Simulation summary

Fe6SnGe (P4/mmm) | r2SCAN, from the Fermi surface | average plasma frequency 5.23 eV
LuNiAl4 (Cmcm) | r2SCAN, from the Fermi surface | average plasma frequency 4.49 eV
Ti2NbSi (I-4) | r2SCAN, from the Fermi surface | average plasma frequency 1.21 eV
SrPb2AuO6 (Cmmm) | r2SCAN, from the Fermi surface | average plasma frequency 2.27 eV
Li2PtAu (I4/mmm) | r2SCAN+rVV10, from the Fermi surface | average plasma frequency 7.41 eV
Os2TiAl (Fm-3m) | r2SCAN, from the Fermi surface | average plasma frequency 4.80 eV
UTc2 (R-3m) | r2SCAN, from the Fermi surface | average plasma frequency 3.58 eV
Hf3Sb (I-4) | r2SCAN, from the Fermi surface | average plasma frequency 1.44 eV
Ba4Pd4P3 (R3) | r2SCAN, from the Fermi surface | average plasma frequency 1.43 eV
AlTi4N5 (P4/nmm) | r2SCAN, from the Fermi surface | average plasma frequency 5.72 eV
YNi4P2 (P42/mnm) | r2SCAN+rVV10, from the Fermi surface | average plasma frequency 2.70 eV
Ni3Bi2Se2 (C2/m) | r2SCAN, from the Fermi surface | average plasma frequency 3.57 eV
Y8Ge5C2 (I-4) | r2SCAN, from the Fermi surface | average plasma frequency 1.78 eV
Zr3In (I4/mmm) | PBE, from the Fermi surface | average plasma frequency 3.65 eV
AcAgBi2 (P4/nmm) | r2SCAN+rVV10, from the Fermi surface | average plasma frequency 4.63 eV
Y2RuSi2 (C2/m) | r2SCAN, from the Fermi surface | average plasma frequency 2.14 eV
ThIr3B2 (P6/mmm) | r2SCAN+rVV10, from the Fermi surface | average plasma frequency 4.93 eV
LaNiSn (Pnma) | r2SCAN, from the Fermi surface | average plasma frequency 2.64 eV
BaTl3 (P63/mmc) | r2SCAN+rVV10, from the Fermi surface | average plasma frequency 3.93 eV
LiPt2Ga (Fm-3m) | PBE, from the Fermi surface | average plasma frequency 6.48 eV
Y3Rh2Ge3 (Cmcm) | PBEsol, from the Fermi surface | average plasma frequency 2.84 eV
Lu7Pd2Te2 (Imm2) | r2SCAN+rVV10, from the Fermi surface | average plasma frequency 2.16 eV
Nb2PTe2 (R-3m) | r2SCAN+rVV10, from the Fermi surface | average plasma frequency 3.44 eV
K2LuZn3Ge3 (P3m1) | r2SCAN, from the Fermi surface | average plasma frequency 3.05 eV